Σ9(114) grain boundary in Mo with C at interstitial site 2 / DFT (r2SCAN) / segregation energy per defect: -2.10 eV / grain-boundary energy γGB: 0.52 J/m² / excess volume ΔV/A: 0.514 Å
interfacial Si hop via Si⁰-Si³⁺-O in Si(001)/SiO2 (model A, entry #1, 2.39 Å Si-Si bond, 118° Si-O-Si angle) / r²SCAN (VASP, relaxed, arrangements: 3, repeats: 1x2x1) / formation energy with respect to the atom in crystalline silicon: 3.57 eV
O2 on bare Ag_ML/Pt(111) / the mean of r²SCAN and BEEF-vdW / energy barrier for O2 dissociation: 1.25 eV / E_ads(O2, dissociative): 0.09 eV / work function prior to adsorption of O2: 4.79 eV
S-doped Cu Σ9(221) grain boundary (open substitutional site, 2× cell) / r²SCAN (VASP, on a learned potential's structure, cutoff ev: 450, mesh ang: 32) / segregation energy per defect: -0.61 eV / grain-boundary energy γGB: 0.6 J/m²